Simulation summary

PtCoSi2 in P21, no. 4 by PBEsol → mean atomic volume 12.4 Å^3/atom
KInS2 in R3m, no. 160 by r2SCAN (remark: doubtful) → effective mass of electrons 0.24 m_0
Na2LiAg3C6 in R32, +2.25% uniaxial strain along [11-20] by r2SCAN → theoretical min. direct gap 2.598 eV
Li3Nb2BiO9 in P-3m1, no. 164 by MACE-MPA-0 (machine-learned potential) (remark: without LO-TO splitting) → ω_max(Γ) 852 cm⁻¹
Ba2Ca2O2SeTe in P3m1, no. 156 by r2SCAN → frequency of the lowest Γ-point optical mode (negative values denote imaginary frequencies) 49.50 cm⁻¹, average high-frequency dielectric constant 4.062, mean long-wavelength refractive index 2.015, birefringence Δn (ne − no) -0.019
ordered Ge0.5Sn0.5Se in C2/m, no. 12 by r2SCAN (remark: doubtful: differences from other cells or methods may come from unequal k-meshes, smearings or other settings) → highest phonon frequency at q = 0 for the cell used in the calculation 151.9 cm⁻¹
HRhO2 in Pmn21 by LDA → mean atomic volume 8.9 Å^3/atom
GaAl3P2As2 in R3m, on the lattice of GaAl3P2Sb2 by N12 → frequency of the lowest Γ-point optical mode (negative values denote imaginary frequencies) 66.59 cm⁻¹
IrCu in P4/nmm by PET-OMAD-S (machine-learned potential) → frequency of the lowest Γ-point optical mode (negative values denote imaginary frequencies) 118.7 cm⁻¹
RbBr2 in C2/m, no. 12 by PET-MAD-S 1.6 (machine-learned potential) → frequency of the lowest Γ-point optical mode (negative values denote imaginary frequencies) 27.18 cm⁻¹
CsRbLi4BiSb in Pmm2, no. 25, external pressure of 4 GPa by HSE06 → mean atomic volume 26.5 Å^3/atom
SrLaAg2Ga2 in P-3m1, no. 164 by r2SCAN → enthalpy of formation -0.44 eV/atom
Cu3SbS2Te2 in Cmm2, no. 35 by r2SCAN → enthalpy of formation -0.03 eV/atom
TiAuAl in F-43m, no. 216 by rev-vdW-DF2 → frequency of the lowest Γ-point optical mode (negative values denote imaginary frequencies) 227.6 cm⁻¹
SrMgO2 in P3121 by r2SCAN+D4 → mean atomic volume 15.2 Å^3/atom
BaCaOSe in P63mc, no. 186, in the BaCaOS lattice by r2SCAN (remark: without LO-TO splitting) → ω_max(Γ) 570 cm⁻¹